Compound	Symmetry	Case	Functional	Remark	Result
ScRu6P4	P-6m2	r2SCAN structure	LAK	-	ρ₀λ product along a (constant mean free path approximation) 46.8 ×10⁻¹⁶ Ω m²; (ρ₀λ)_c, constant mean free path 9.47 ×10⁻¹⁶ Ω m²; ρ·λ (constant-MFP model, with ρ taken as 3/Tr σ) 20.2 ×10⁻¹⁶ Ω m²
Ti2InC	P63/mmc	-	TASK	not checked against measurements	ρ₀λ product along a (constant mean free path approximation) 14.5 ×10⁻¹⁶ Ω m²; (ρ₀λ)_c, constant mean free path 76.9 ×10⁻¹⁶ Ω m²; ρλ averaged over directions at constant λ 19.9 ×10⁻¹⁶ Ω m²
FeB-type titanium monoboride	-	-	PBEsol	not checked against measurements	ρ₀λ product along a (constant mean free path approximation) 17.7 ×10⁻¹⁶ Ω m²; ρλ along the b axis at constant λ 5.92 ×10⁻¹⁶ Ω m²; (ρ₀λ)_c, constant mean free path 15.3 ×10⁻¹⁶ Ω m²; ρλ averaged over directions at constant λ 10.3 ×10⁻¹⁶ Ω m²
Pd5ZnSe	P4/mmm	r2SCAN structure	PBEsol	-	ρ₀λ product along a (constant mean free path approximation) 38.7 ×10⁻¹⁶ Ω m²; (ρ₀λ)_c, constant mean free path 22.8 ×10⁻¹⁶ Ω m²; ρ·λ (constant-MFP model, with ρ taken as 3/Tr σ) 31.4 ×10⁻¹⁶ Ω m²
Pd2In3	P-3m1, trigonal	r2SCAN-optimized geometry	LAK	-	ρ₀λ product along a (constant mean free path approximation) 13.4 ×10⁻¹⁶ Ω m²; (ρ₀λ)_c, constant mean free path 19.8 ×10⁻¹⁶ Ω m²; ρ·λ (constant-MFP model, with ρ taken as 3/Tr σ) 15.0 ×10⁻¹⁶ Ω m²
B2 TiRh	Pm-3m	r2SCAN structure	HSE06	the lattice has imaginary phonons at 295 K in one or more functionals	ρ₀λ product (constant mean free path approximation) 5.61 ×10⁻¹⁶ Ω m²
K3Au5Pb	Imma, orthorhombic	crystal structure from r2SCAN, cell edges a, c, b in order of increasing length	r2SCAN	-	ρ₀λ product along a (constant mean free path approximation) 25.5 ×10⁻¹⁶ Ω m²; ρλ along the b axis at constant λ 85.5 ×10⁻¹⁶ Ω m²; (ρ₀λ)_c, constant mean free path 59.6 ×10⁻¹⁶ Ω m²; ρ·λ (constant-MFP model, with ρ taken as 3/Tr σ) 44.3 ×10⁻¹⁶ Ω m²
ZrPdGe	Pnma	r2SCAN structure, axes b < a < c	r2SCAN + SOC	its Fermi surface is small, so slight doping could change this greatly	ρ₀λ product along a (constant mean free path approximation) 225 ×10⁻¹⁶ Ω m²; ρλ along the b axis at constant λ 133 ×10⁻¹⁶ Ω m²; (ρ₀λ)_c, constant mean free path 244 ×10⁻¹⁶ Ω m²; ρ·λ (constant-MFP model, with ρ taken as 3/Tr σ) 187 ×10⁻¹⁶ Ω m²